Calculated properties

* Zr3C2 (R-3c), neutral C interstitial, 30-atom cell: r²SCAN density of states within about 0.4 eV of the Fermi level 0.476 states/eV per atom
* TaSiC₂ (P3m1), nitrogen dopant on a carbon site (next to 4 Ta), 1 out of 16: PET-MAD-S 1.6 (machine-learned potential) substitution energy -1.48 eV
* BiSb₃Se₂Te₄ (Cm), isolated sheet, 2-layer slab: PBE+D3(BJ) (remark: doubtful) ionization energy 4.80 eV
* Ta₂VN₃ (P3), titanium dopant on a tantalum site (site 2 of 4), doped with 25% titanium: GGA-PBE lattice constant a 5.112 Å, lattice constant c 5.665 Å, mean distance from the doped site to its 6 nearest neighbours 2.148 Å, change in volume per atom -1.946 %
* SnSb2Te4, sheet: SCAN calculated widest gap near the Fermi level 0.637 eV, calculated gap between filled and empty levels 0.637 eV
* HfTaNbC₃ (I4mm): PET-OMat-S (machine-learned potential) elastic constant C44 149.3 GPa, Poisson's ratio (Hill average) 0.233, longitudinal speed of sound in a polycrystal 6.659 km/s, transverse speed of sound in a polycrystal 3.928 km/s, elastic Debye temperature 571.0 K
* Al₃P₂As, thin film exposing the (100) face, film thickness ~8 Å, {110}-oriented with respect to the parent cubic axes, Sb in place of the outermost As: GGA-PBE calculated smallest direct gap 1.551 eV
* B4AlNSb4 (Cm): r²SCAN lattice constant a 6.266 Å, lattice constant b 3.617 Å, lattice constant c 15.01 Å
* Pb₂ZrTiO₆ (P4mm), vanadium dopant on a titanium site, 1 out of 4: DFT-LDA net spin moment of the cell 1 μB
* Ir₂GaPb (112̄0) surface (P6̄m2), 3.9 Å thick layer: GGA-PBE surface energy 0.80 J/m²
* spinel CdAl₂S₄ (Fd3̄m): GGA-PBEsol lattice constant a 10.25 Å; vs lab value: a = 10.24 Å (spinel, high-pressure phase made at 4.5 GPa and 400 C)
* AuInSn₂, thin film exposing the (110) face, around 7 Å in thickness, indices relative to the ordered structure's axes, outermost In exchanged for Pd: GGA-PBE (remark: doubtful) density of states within about 0.2 eV of the Fermi level 0.519 states/eV per atom